When the platinum fluoride PtF₃ (R3̄) is calculated with PBE, the calculated energy gap is 0.40 eV.

When Os₂TiSn intermetallic (Fm3̄m) is calculated with HSE06, the calculated energy gap is 0.70 eV.

When Cu2BH3S4 (Cm) is calculated with HSEsol, the calculated energy gap is 3.01 eV.

When Ni₃Zn intermetallic (P6₃/mmc) is calculated with r2SCAN, the calculated energy gap is 0.00 eV.

We ran HSE06 on PtS₂O₇ (Pnc2) and found that its calculated energy gap is 3.63 eV.

We ran r²SCAN+rVV10 on the sodium copper telluride Na₃Cu₂Te₃ (C2/m) and found that its calculated energy gap is 0.70 eV.

When Si₂N₃H (Cmc2₁) is calculated with an optimally tuned hybrid, the calculated energy gap is 7.78 eV.

As measured, CuAlSe2 (I-42d) has a band gap of 2.7 eV (chalcopyrite, direct). When chalcopyrite CuAlSe₂ is calculated with DD-RSH-CAM with spin-orbit coupling, the calculated energy gap is 2.97 eV.

We ran r2SCAN on ThNi₂Sn₂ intermetallic (P4/nmm) and found that its calculated energy gap is 0.00 eV.

When NaAgAl2S4 (Pc) is calculated with r2SCAN, the calculated energy gap is 3.00 eV.

When the cesium copper zirconium selenide CsCuZrSe₃ (Cmcm) is calculated with PBE, the calculated energy gap is 0.30 eV.

When the potassium scandium indium telluride KSc₂InTe₄ (P2/m) is calculated with HSEsol, the calculated energy gap is 0.63 eV.

When the indium titanium chloride In₂TiCl₆ (Fm3̄m) is calculated with HSE06 with spin-orbit coupling, the calculated energy gap is 2.23 eV.

Experimentally, Y2Ti2O5S2 (I4/mmm) has a band gap of 1.9 eV. When Y2Ti2O5S2 (I4/mmm) is calculated with r2SCAN, the calculated energy gap is 1.16 eV.

When Li3Rh3Bi4 (Fm-3m) is calculated with HSE06, the calculated energy gap is 0.10 eV.

We ran PBE on the calcium osmium boride Ca₂Os₃B₅ (C2) and found that its calculated energy gap is 0.00 eV.